First-principles data

## MnO (space group P6₃/mmc)
r2SCAN results
maximum on-site magnetic moment: 3.97 Bohr magnetons
net magnetization: 0.00 T
energy of the lowest non-ferromagnetic order relative to the ferromagnetic state: -151 meV per magnetic atom
measured: MnO (Fm-3m): ordered moment = 4.892 μB (for Mn, bulk)

## CaFe2Ni3 (space group P6/mmm)
PBEsol results
magnetic moment per atom: 1.17 μ_B/atom

## Rh₄AuSb₁₂ (space group Im-3), (310) facet
r2SCAN results
remark: perhaps lowered by a distortion
surface energy per unit area: 0.80 J/m²

## Li8Al8TiO18 (space group C2/m)
r2SCAN results
B0: 144 GPa

## ordered Hg₀.₅Cd₀.₅In₂Se₄ (space group F-43m), temperature: 300, doping: 20
r²SCAN with spin-orbit coupling results
maximum n-type power factor at 300 K (τ = 10 fs): 0.8 μW/(cm K²)
doping-optimised n-type power factor along the most favourable axis at 300 K for a 10 fs scattering time: 0.8 μW/(cm K²)
transport effective mass of holes for p = 10²⁰ cm⁻³ at 300 K: 1.36 m0
p-type power factor maximised over carrier concentration at 300 K for a 10 fs scattering time: 28.0 μW/(cm K²)
best-axis power factor S²σ at optimal hole doping at 300 K for a relaxation time of 10 fs: 28.0 μW/(cm K²)

## Mg₅Sc₁₀Zr₂Te₂₁Se₃ (space group P3m1), Cuᵢ center
r²SCAN+rVV10 results
remark: in a cell of 41 atoms, may include the filling of a band
E_bind (single Cu interstitial): -0.18 eV

## Mg₂RhCu₃ (space group R-3m)
r2SCAN results
theoretical bandgap: 0.00 eV

## CaNiGa (space group P4/nmm)
PBEsol results
shear modulus G: 27 GPa
tensile modulus: 69 GPa